Computed values

CaCu2SiS4 (I-42m), neutral Si vacancy, 32-atom cell, from the pure elements; MACE-MPA-0 (machine-learned potential); defect formation enthalpy ΔH$_{f}$: 3.77 eV
Ta$_{3}$Si$_{5}$C$_{8}$ (P3m1, No. 156); MS2; DOS within ~0.4 eV of E$_{F}$: 0.303 states/eV per atom
Mg$_{6}$IrPd$_{2}$ (P$\bar{3}$m1, No. 164); r2SCAN; cell length a: 4.557 Å; lattice parameter c: 8.568 Å; density: 5.935 g/cm^3; nearest-neighbor distance averaged over all atoms: 2.669 Å; smallest interatomic separation: 2.559 Å
Cd$_{6}$ZnSe$_{3}$Te$_{4}$ (Cm, No. 8), Sb dopant on a Te site (SbTe) (site 3 of 4), with 25% antimony; LAK; calculated maximum bandgap in the neighbourhood of the Fermi energy: 0.348 eV; calculated highest occupied to lowest unoccupied eigenvalue gap: 0.000 eV